Computed values

Crystal & Case & Theory & Remark & Result \\
\hline
hydroxylated α-Al$_2$O$_3$(0001) surface (15.3 bridging OH nm⁻²) & reaction O-AlMe(OiPr)* → O-AlMe(OH)* + MeCH=CH2 (alkene elimination; following O-H* + AlMe2(OiPr) → O-AlMe(OiPr)* + CH4; the grafted Al is bonded to one O and one OH of the surface), periodic surface cell, 1.37 nm² & transition-state theory on HSE06-D3(BJ)//r2SCAN+rVV10 & not checked against measurements & log10 of the rate coefficient for crossing the barrier, in s⁻¹, at 100 °C -15.5; log10 of the rate coefficient for crossing the barrier, in s⁻¹, at 200 °C -9.6; log10 of the rate coefficient for crossing the barrier, in s⁻¹, at 300 °C -5.6; log10 of the rate coefficient for crossing the barrier, in s⁻¹, at 400 °C -2.9 \\
InGaZnO$_4$ (amorphous, low density, 5.53 g/cm³) & O atom (neighbours Ga at 1.93 Å (which has 4 O), Ga at 1.96 Å (4 O), Ga at 1.97 Å (4 O), Ga at 2.13 Å (5 O); 2.21 Å from the defect) at an O vacancy (charge +2; the missing O was bonded to 2 Ga and 1 Zn; nearest metals Ga at 1.8 Å, Zn at 2.0 Å, Ga at 2.1 Å, Ga at 3.3 Å and Ga at 3.7 Å) & HSE06 on r2SCAN geometries & such values missed their lab check; a learned potential made the glass & ¹⁷O QCC (C_Q) -1.76 MHz; η (EFG) 0.88 \\
reaction Ru(acac)3* → Ru(acac)2* + acac* on Al-terminated RuAl(100) precovered with 1.2 acac per nm² & 1.61 nm² cell, acac: acetylacetonate & harmonic transition-state theory on rev-vdW-DF2 & this method missed its lab check on clean surfaces' barriers; the path may rise further; any barrier to entering the layer is left out; only an estimate, as no saddle converged; may be too fast, as any rise to the separated fragments isn't counted & log₁₀ of the reaction probability per gas-surface collision at 300 °C, without blocking by the layer 0.0 \\
gaseous RuCl2Br & name: bromodichlororuthenium & binary-encounter-Bethe (BEB) theory on Hartree-Fock orbitals with an ωB97M-V threshold & not checked against measurements; Hartree-Fock's electronic state may differ from DFT's & electron-impact total ionization cross section (TICS) at 10 eV 0.0196 Å²; electron-impact total ionization cross section (TICS) at 12 eV 0.245 Å²; electron-impact total ionization cross section (TICS) at 15 eV 1.78 Å²; electron-impact total ionization cross section (TICS) at 20 eV 5.16 Å²; electron-impact total ionization cross section (TICS) at 30 eV 9.58 Å²; electron-impact total ionization cross section (TICS) at 50 eV 13.1 Å² \\
non-crystalline In-Zn oxide of metal composition In:Zn = 1:3 & O atom (bonded to 1 In and 3 Zn; 3.84 Å from the defect) at an O vacancy (charge +2; the missing O was bonded to 1 In and 3 Zn; nearest metals Zn at 2.1 Å, In at 2.2 Å, Zn at 2.3 Å, Zn at 2.4 Å and In at 3.4 Å) & HSE06 on r2SCAN geometries & such values missed their lab check; a learned potential made the glass; includes a lasting rearrangement of the glass & ¹⁷O QCC (C_Q) -2.89 MHz \\
SiO2 on Si(001) under 1.5% biaxial tension & Si atom (bonded to 4 Si at 2.35 to 2.37 Å; 2.6 Å from the defect's centre; 8.7 Å into the Si from the interface) at interstitial H (charge -1; 8.8 Å into the Si from the interface) in a stack & PBEsol ΔSCF on HSE06 geometries & atoms' shifts narrowly missed their lab check; one small model of the interface; the frozen core made Si's shifts 12% too large in test molecules & E$_B$(Si 2p, with defect) − E$_B$(Si 2p, same atom without defect) -0.55 eV; initial-state Si 2p binding energy shift relative to the same atom in the defect-free structure -0.50 eV; final-state component of the Si 2p CLS vs. the same atom in the defect-free cell -0.05 eV \\
m-hafnium dioxide & $\mathrm{C_{i}}$, total magnetization (μB): 0 for q = +2, 1 for q = +1 & HISS & the host also self-traps holes; such values missed their lab check & luminescence band width at 0 K for capture of a hole by the defect with charge +1 0.70 eV \\
Ga dangling bond (backed by three As) with added Cl near the interface of Al2O3 on In0.5Ga0.5As(110) & in In$_{0.5}$Ga$_{0.5}$As, 0.8 Å from interface 2 (lower (110) face of In$_{0.5}$Ga$_{0.5}$As, against Al$_2$O$_3$) & HSE06 hybrid DFT & one site in one model; the passivant also bonds to other atoms & net spin moment of the cell at charge 0 0.00 μB; nearest-neighbour distance of the Cl atom (Cl–Ga), q = 0 2.455 Å; IAO charge of the Cl atom, charge state 0 -0.27 e \\